DFT results

formula	symmetry	system	method	remark	result
P4/nmm BiOBr(001) on P-4m2 AlInP2(001) [zincblende (100)]	-	-	r2SCAN+rVV10 with HSE06 band edges	-	band offset VBM(BiOBr) − VBM(AlInP2) -2.79 eV; band offset CBM(BiOBr) − CBM(AlInP2) -2.18 eV
Mg3Al/a-HfO2 interface	-	-	r2SCAN with HSE06 band edges	a learned potential made the glass; doubtful	hole Schottky barrier 4.56 eV
Zr3P	Cmcm	-	r2SCAN	-	calculated band gap 0.00 eV
rock-salt LiI(100) deposited on cubic LuNiSb(110)	-	-	r2SCAN+rVV10	-	work of separation W_sep 0.868 J/m²; shortest nearest-neighbor distance across the interface 2.64 Å; dipole-induced potential shift at the interface -1.75 eV
Im-3m Li(100) on Fm-3m TiC(100)	-	-	r2SCAN+rVV10	-	work of separation W_sep 1.64 J/m²; shortest nearest-neighbor distance across the interface 2.04 Å; contact potential difference -1.48 eV
hexagonal K3Sb(0001) contacted by cubic YSb(100)	-	-	r2SCAN+rVV10 with HSE06 band edges	this method failed a lab check: a barrier's change between two metals on one substrate	electron Schottky barrier 0.643 eV; hole Schottky barrier 0.226 eV
Na3CuTa2Sb2O12	P42/n	-	r2SCAN	-	volume 11.3 Å3/atom
P-43m Cu3VSe4(100) on P4/nmm NdOCl(001)	-	-	r2SCAN+rVV10 with HSE06 band edges	4f levels left out	band offset VBM(Cu3VSe4) − VBM(NdOCl) 2.64 eV; band offset CBM(Cu3VSe4) − CBM(NdOCl) -1.60 eV
Mg2TaIr2	I4/mmm	(001) facet	r2SCAN	-	surface energy per unit area 0.60 J/m²
P-3m1 CaO2H2(0001) on P42/nmc ZrO2(101)	-	-	r2SCAN+rVV10 with HSE06 band edges	-	band offset VBM(CaO2H2) − VBM(ZrO2) -0.456 eV; band offset CBM(CaO2H2) − CBM(ZrO2) -0.00584 eV
P-3m1 MgCl2(0001) on Immm Rb2PtS2(011)	-	-	r2SCAN+rVV10	-	work of separation W_sep 0.219 J/m²; shortest nearest-neighbor distance across the interface 3.42 Å; dipole-induced potential shift at the interface 0.0112 eV
tetragonal FeNi(001) deposited on cubic KTaO3(100)	-	-	r2SCAN+rVV10	-	shortest nearest-neighbor distance across the interface 1.96 Å; dipole-induced potential shift at the interface 2.38 eV
ZnCdSe (Zn content 50%)–ZnMgSe (Zn content 25%) heterointerface on Zn0.625Cd0.375Se(001)	-	-	HSE06 + spin-orbit coupling	-	band offset CBM(Zn0.25Mg0.75Se) − CBM(Zn0.5Cd0.5Se) 0.739 eV; band offset VBM(Zn0.5Cd0.5Se) − VBM(Zn0.25Mg0.75Se) 0.652 eV; calculated band gap of Zn0.5Cd0.5Se 1.74 eV; calculated band gap of Zn0.25Mg0.75Se 3.14 eV
Tl6PbCd9Te6F14	I-4m2	-	an estimate of the branch point (r2SCAN+rVV10)	-	branch-point energy E_BP above the valence-band edge 0.55 eV
fcc Pt(110) deposited on tetragonal Ag2BaGeS4(100)	-	-	r2SCAN+rVV10	-	shortest nearest-neighbor distance across the interface 2.27 Å; dipole-induced potential shift at the interface 0.320 eV
Ca2TbMgMn3As3O3	P4/nmm	-	r2SCAN	-	volume 16.8 Å3/atom